First-principles data

Q: What does DFT-r2SCAN give for a vanadium-for-Zr substitution (next to 5 C and 1 N) in TiZrCN (space group P4mm) (25% V)?
A: The density of electronic states g(E) within roughly 0.4 eV on either side of the Fermi level is 0.316 states/eV per atom.

Task: estimate the DFT (LDA) result for a neutral B interstitial in CaMgNi4 (space group F-43m) (24-atom cell).
Answer: density of electronic states g(E) within roughly 0.4 eV on either side of the Fermi level 0.801 states/eV per atom

Task: estimate the WC result for In$_3$GaN$_3$As (space group Pm).
Answer: density of electronic states g(E) within roughly 0.4 eV on either side of the Fermi level 0.115 states/eV per atom

Task: estimate the DFT-r2SCAN result for Mg substituting for Na in NaAlSi (space group P4/nmm) (12.5% Mg).
Answer: density of electronic states g(E) within roughly 0.4 eV on either side of the Fermi level 0.152 states/eV per atom

Q: What does DFT-r2SCAN give for a sheet of TaTi2Se6?
A: The density of electronic states g(E) within roughly 0.4 eV on either side of the Fermi level is 0.445 states/eV per atom.

Task: estimate the LAK result for MoAs2 (space group C2/m).
Answer: density of electronic states g(E) within roughly 0.4 eV on either side of the Fermi level 0.320 states/eV per atom

Task: estimate the DFT-PBE result for TaNb$_2$CN$_2$ (space group Immm).
Answer: density of electronic states g(E) within roughly 0.4 eV on either side of the Fermi level 0.430 states/eV per atom

Q: What does WC give for ordered Hf$_{0.5}$Zr$_{0.5}$N (space group P4/mmm)?
A: The density of electronic states g(E) within roughly 0.4 eV on either side of the Fermi level is 0.312 states/eV per atom, the G$_H$ is 165.1 GPa, the polycrystalline Young's modulus (Hill) is 413.9 GPa, the E$_{mix}$ (ref. HfN and ZrN, both Fm$\bar{3}$m) is 2.104 meV per atom, the VRH Poisson's ratio is 0.254 and the polycrystalline longitudinal sound velocity is 6.878 km s⁻¹.

Q: What does DFT-r2SCAN give for an Ir-for-Pt substitution (Ir$_{\mathrm{Pt}}$) in FePtNi$_6$ (space group P4/mmm) (1 in 4)?
A: The density of electronic states g(E) within roughly 0.4 eV on either side of the Fermi level is 0.926 states/eV per atom, the spin polarization near E$_F$ is -63.75 %, the total magnetization of the cell is 32.88 Bohr magnetons and the largest atomic spin magnetic moment is 3.181 Bohr magnetons.

Q: What does DFT-PBE give for Ag substituting for Os in Os (space group P63/mmc) (under +1.5% of biaxial strain in the (0001) plane, 4.17% Ag)?
A: The density of electronic states g(E) within roughly 0.4 eV on either side of the Fermi level is 0.659 states/eV per atom.

Q: What does DFT-PBE give for PtTe (space group R-3m)?
A: The density of electronic states g(E) within roughly 0.4 eV on either side of the Fermi level is 0.466 states/eV per atom.

Task: estimate the DFT-PBE result for CoAuCu2Sn4 (space group P3m1).
Answer: density of electronic states g(E) within roughly 0.4 eV on either side of the Fermi level 0.478 states/eV per atom

Q: What does DFT-r2SCAN give for D023 HfAl$_3$?
A: The density of electronic states g(E) within roughly 0.4 eV on either side of the Fermi level is 0.257 states/eV per atom.

Task: estimate the PBE+D3(BJ) result for Re3MoS3Se2Te3 (space group Cm).
Answer: density of electronic states g(E) within roughly 0.4 eV on either side of the Fermi level 0.385 states/eV per atom and E$_{mix}$ (ref. Mo$_4$S$_3$Se$_2$Te$_3$ and Re$_4$S$_3$Se$_2$Te$_3$, both Cm) 10.35 meV per atom

Q: What does DFT-PBE give for Rb2PdAgF6 (space group I4/mmm)?
A: The density of electronic states g(E) within roughly 0.4 eV on either side of the Fermi level is 0.291 states/eV per atom.

Task: estimate the revPBE result for a neutral Cu vacancy defect (v$_{\mathrm{Cu}}$) in IrCu$_4$Al$_5$ (space group P4/m) (30-atom cell).
Answer: density of electronic states g(E) within roughly 0.4 eV on either side of the Fermi level 0.247 states/eV per atom